r2SCAN+D3(BJ) run on CdLiPSe₄ (I4̄) finished: hole eff. mass (directional harmonic avg.) = 0.777 mₑ
HSE12 run on alpha-TeVO4 (P21/c) finished: largest single-site spin moment (m_max) = 0.827 Bohr magnetons
DFT-r2SCAN run on CsCl-type TlLi(110) surface, 12.1 Å film (remark: doubtful) finished: D(E) averaged from about 0.2 eV below to about 0.2 eV above EF = 0.351 states/eV per atom
DFT-HSE06 run on Cu₄PtTa (F4̄3m), substitutional Ni impurity at the Cu site (Ni_{Cu}), 6.25% Ni (remark: doubtful: the average over energy may be far from the value at the Fermi level itself, and can even change the other way) finished: D(E) averaged from about 0.4 eV below to about 0.4 eV above EF = 0.340 states/eV per atom
HSE12 run on Ba2Se3 (Cmc21), (010) surface, 13.2 Å film finished: computed band gap = 2.46 eV
DFT-r2SCAN run on Bi₂Sn₂Ca(101̄1) surface (R3̄m), 3.9 Å film finished: workfunction = 4.37 eV
MS-PBEl run on 4H-silver(101̄1) surface (P6₃/mmc), 11.4 Å film finished: D(E) averaged from about 0.2 eV below to about 0.2 eV above EF = 0.297 states/eV per atom
DFT-HSE06 run on Ni₇As₂Te(100) surface (I4/mmm), 3.8 Å film finished: computed band gap = 0.00 eV
DFT-r2SCAN run on CoPd2Ge7Sb (P1) finished: crystal density = 7.431 g/cm³, average nearest-neighbor distance ⟨dNN⟩ = 2.407 Å, lattice parameter along the a axis = 4.870 Å, lattice parameter b = 5.970 Å, unit-cell parameter c = 7.587 Å, mean shortest distance from Sb to any other atom = 2.479 Å
OFR2 run on InSc₆YN₈ (C2/m), substitutional C impurity at the N site (C_{N}) (next to 4 Sc and 2 Y), 1 in 16 (remark: doubtful: the moment doesn't fit the electron count, so bands are partly filled on this k-mesh) finished: computed E_gap (HOMO-LUMO) = 0.000 eV
DFT-r2SCAN run on Al₂GaIn₃N₆(100) surface (C2), 9.9 Å film finished: surface energy γ = 1.90 J/m²
DFT-r2SCAN run on Mo₂WTa₃(110) surface (P4/mmm), 9.0 Å film finished: D(E) averaged from about 0.2 eV below to about 0.2 eV above EF = 0.807 states/eV per atom
r2SCAN+SOC run on Sr₄Pd₄Au₄As₄BiSb₃ (I4mm) (remark: doubtful: it includes the strain energy of another functional's geometry) finished: enthalpy of formation = -0.68 eV per atom
HLE17 run on Pd₄Mn(001) surface (I4/m), 5.9 Å film (remark: not the ground state) finished: D(E) averaged from about 0.2 eV below to about 0.2 eV above EF = 0.538 states/eV per atom, spin polarisation of the electronic states near the Fermi level = -1.99 %, largest single-site spin moment (m_max) = 4.418 Bohr magnetons
DFT-r2SCAN run on ScSeS (P-1), neutral Se vacancy, 36-atom cell finished: maximum change in position of a host atom = 1.161 Å
MS-B86bl run on Re₂Mo₂S₅Te₃ (Pm), neutral Te vacancy (V_{Te}) (site 1 of 3), 48-atom cell, from the pure elements (remark: doubtful: it includes the strain energy of another functional's geometry) finished: formation enthalpy = 0.82 eV
DFT-r2SCAN run on Cd₈O₂SeS₅ (Pm) finished: hole eff. mass (directional harmonic avg.) = 0.395 mₑ, energy relative to the composition-weighted average of Cd₄OS₃ and Cd₄OSe₃ in their Pmn21 forms = 0.132 meV atom⁻¹
DFT-PBEsol run on RuLiO₃ (Pnma) finished: volume = 9.3 A^3/atom
PET-OMat-S (machine-learned potential) run on Pt₂MnZr (I4/mmm) finished: C44 = 89.29 GPa, Poisson's ratio (Voigt–Reuss–Hill average) = 0.292, speed of sound (longitudinal, polycrystalline) = 3.933 km s⁻¹, speed of sound (shear waves, polycrystal) = 2.130 km s⁻¹, Debye characteristic temperature from elastic data = 279.0 K
PET-OMat-S (machine-learned potential) run on AlPtRuTi(110) surface (P4mm), 4.4 Å film finished: surface energy γ = 1.62 J/m²
DFT (LDA) run on Cu₈Se(100) surface (I4/mmm), 15.6 Å film (remark: doubtful: it includes the strain energy of another functional's geometry) finished: surface energy γ = 1.87 J/m²
DFT-r2SCAN run on La2MnRh4B4 (C2/m) finished: D(E) averaged from about 0.4 eV below to about 0.4 eV above EF = 0.352 states/eV per atom, spin polarisation of the electronic states near the Fermi level = 0.00 %, largest single-site spin moment (m_max) = 2.512 Bohr magnetons, energy relative to the composition-weighted average of La₂Mn₅B₄ and La₂Rh₅B₄ in their Fmmm forms = -14.32 meV atom⁻¹
r2SCAN+rVV10 run on Mo₂W₂Se₅Te₃ (Pm), neutral Se-on-Te antisite defect (Se_{Te}) (site 1 of 3), 24-atom cell finished: average nearest-neighbor outward relaxation at the defect site = -0.040 Å, maximum change in position of a host atom = 0.051 Å
SCAN0 run on ordered PbTe₀.₂Se₀.₈ (P1̄) finished: computed band gap = 1.61 eV